Calculated properties

- Ba3In2As2P2 (Cm), +1.5% biaxial strain in the (001) plane: PBEsol (remark: doubtful: it relaxed to a cell whose proportions differ from the given one's by over 8%) strain energy Es 2.858 meV/atom, half-trace of the in-plane stress tensor (compression negative) 1.059 GPa
- Ga4Al2PSb5 (No. 156), uniaxial strain ε = +0.75% along [1-100]: r2SCAN strain energy Es 0.449 meV/atom, longitudinal stress in uniaxial tension (+) or compression (−) 0.726 GPa
- TaAs (No. 109), uniaxial strain ε = -1% along [100]: optPBE-vdW strain energy Es 0.866 meV/atom, longitudinal stress in uniaxial tension (+) or compression (−) -1.484 GPa
- Fe4PtPd (No. 216), uniaxial strain ε = -1% along [001]: PBEsol strain energy Es 0.885 meV/atom, longitudinal stress in uniaxial tension (+) or compression (−) -2.237 GPa
- TaV7 (No. 139), sheared by +4.5% between the [001] and [100] axes: HSE06 (remark: doubtful: the k-mesh, or the interpolation on it, may be too coarse) strain energy Es -3.612 meV/atom, shearing stress (τ) -1.461 GPa
- MgZnSSe (Pm), -1.6% biaxial strain in the (001) plane: r2SCAN strain energy Es 4.102 meV/atom, half-trace of the in-plane stress tensor (compression negative) -1.833 GPa
- C4Si (R3m), +2.4% uniaxial strain along [0001]: MEAM (force field) strain energy Es 7.613 meV/atom, longitudinal stress in uniaxial tension (+) or compression (−) 14.73 GPa
- NbCr3Al2C2 (No. 156), -3% biaxial strain parallel to (0001): HISS strain energy Es 30.27 meV/atom, half-trace of the in-plane stress tensor (compression negative) -14.60 GPa
- HfPt2S2Se4 (No. 156), -0.8% biaxial strain parallel to (0001): r2SCAN+D3(BJ) strain energy Es 1.561 meV/atom, half-trace of the in-plane stress tensor (compression negative) -1.423 GPa
- Au2InBi (No. 123), uniaxial strain ε = -2.25% along [100]: PET-MAD-S 1.6 (machine-learned potential) strain energy Es 0.756 meV/atom, longitudinal stress in uniaxial tension (+) or compression (−) -0.315 GPa
- Cu3Au-type Pd3Sn, -3% biaxial strain parallel to (001): r2SCAN strain energy Es 21.68 meV/atom, half-trace of the in-plane stress tensor (compression negative) -7.798 GPa
- chalcopyrite AgGaTe2, +1.5% equibiaxial strain in (001), other strain components zero: PBEsol strain energy Es 4.037 meV/atom, half-trace of the in-plane stress tensor (compression negative) 1.519 GPa